Simulation summary

compound  space group  theory  result
rubidium gold fluoride (Rb3AuF8)  No. 186  DFT (r2SCAN)  electric field gradient (EFG) Vzz at gold nuclei -0.76 ×10²¹ V/m²; Au-site field-gradient asymmetry parameter 0.00
Y4Pd3Pt  Pmm2  DFT (r2SCAN)  electric field gradient (EFG) Vzz at platinum nuclei -17.4 ×10²¹ V/m²; Pt-site field-gradient asymmetry parameter 0.31
BaPt2GaSn intermetallic  No. 129  DFT (r2SCAN)  electric field gradient (EFG) Vzz at tin nuclei 0.14 ×10²¹ V/m²
Sc3IrCu2Al3 intermetallic  No. 189  DFT (r2SCAN)  electric field gradient (EFG) Vzz at iridium nuclei -17.8 ×10²¹ V/m²; Ir-site field-gradient asymmetry parameter 0.00
LaNb2Ir2 intermetallic  No. 139  DFT (r2SCAN)  electric field gradient (EFG) Vzz at iridium nuclei -22.1 ×10²¹ V/m²; Ir-site field-gradient asymmetry parameter 0.00; Ir quadrupolar coupling constant CQ (absolute value) 435 MHz; frequency of the uppermost Ir NQR line 218 MHz
Y5InAl2 intermetallic  No. 140  DFT (r2SCAN)  electric field gradient (EFG) Vzz at indium nuclei 2.67 ×10²¹ V/m²; In-site field-gradient asymmetry parameter 0.00; In quadrupolar coupling constant CQ (absolute value) 49.8 MHz; frequency of the uppermost In NQR line 8.29 MHz
lanthanum palladium platinum boride (LaPd3PtB)  No. 191  DFT (r2SCAN)  electric field gradient (EFG) Vzz at platinum nuclei -18.0 ×10²¹ V/m²; Pt-site field-gradient asymmetry parameter 0.00
yttrium aluminum silicide (Y5AlSi2)  No. 140  DFT (r2SCAN)  electric field gradient (EFG) Vzz at aluminum nuclei 0.14 ×10²¹ V/m²; Al quadrupolar coupling constant CQ (absolute value) 0.486 MHz; frequency of the uppermost Al NQR line 0.146 MHz